Sr2SnGe2 (P4/mbm), neutral Sn-on-Ge antisite, 30-atom cell, from the pure elements
functional: HSE06
remark: doubtful: it includes the strain energy of another functional's geometry
defect formation enthalpy ΔHf: 0.05 eV